Computed values

| Compound | Symmetry | System | Theory | Remark | Result |
|---|---|---|---|---|---|
| C14H12F2MgO6 | P21/c | - | r2SCAN+rVV10 | - | interlayer d-spacing of the bulk 14.51 Å; shortest distance between atoms in adjacent layers 2.40 Å |
| Na2PbI4 | Cmmm | Eu on Na's site | r2SCAN+rVV10 with HSE06 band edges | - | trap level Et − Ev (+/−) 2.93 eV; trap depth Ec − Et (+/−) 0.64 eV; trap level Et − Ev (−/2−) 3.28 eV; trap depth Ec − Et (−/2−) 0.29 eV |
| beta-Ga2O3 | C2/m | Al on Ga's site next to N on O's site | r2SCAN | Al_Ga–N_O(+3) has rearranged away from the named sites | trap level Et − Ev (3+/+) 0.08 eV |
| Ca4V2O9 | #165 | (10-10) slab, terminated by 2 Ca over O, from the bulk band edges | r2SCAN | - | ionization potential (IP) 3.63 eV |
| corundum (Al2O3) | - | vacancy–yttrium complex (V_O–Y_Al) | HSE06 | shallow levels aren't counted | lowest stable net charge -2 e |
| CuNb3O8 | #14 | interstitial hydrogen atom (H_i), under the most favorable growth conditions for the defect | r2SCAN with HSE06 band edges | further charges may be stable | defect formation energy ΔHD,q (q = +1, EF = EV) 0.16 eV; defect formation energy ΔHD,q (q = -1, EF = EV) 3.79 eV |
| Hf0.75Sc0.25Ge2 | #63 | random mixed crystal | r2SCAN | - | alloy mixing energy E_mix -16.8 meV per atom; ΔH_mix/[x(1 − x)] -0.269 eV per shared site; theoretical density 8.99 g/cm^3; (V − V_Vegard)/V_Vegard -0.4 % |
| Ca2MgNi2 | #71 | (011) slab, terminated by half a layer of Mg over CaNi | r2SCAN | - | isotropic surface stress f (tensile positive) 0.7 N/m |
| Pt0.857Nb0.143Se2 | P-3m1 | random alloy | r2SCAN+rVV10 | - | cell volume per atom 21.9 Å3/atom |
| LaAgIn5 | #123 | (100) slab, terminated by half a layer of In over LaAgIn2 | r2SCAN | - | E_surf 0.68 J m-2 |
| Zn3V2O8 | #64 | V–Zn exchange defect, charge: 0 | r2SCAN | - | formation energy of a pair of neighbouring anti-site defects 3.25 eV |
| 2H-WS2 | P63/mmc | Cl on S's site next to Mo on W's site | r2SCAN | - | lowest energy found at a separation of 3.96 Å relative to the nearest-neighbor pair (charge state +1) 0.05 eV; lowest energy found at a separation of 4.6 Å relative to the nearest-neighbor pair (charge state +1) 0.06 eV; lowest energy found at a separation of 5.06 Å relative to the nearest-neighbor pair (charge state +1) 0.06 eV |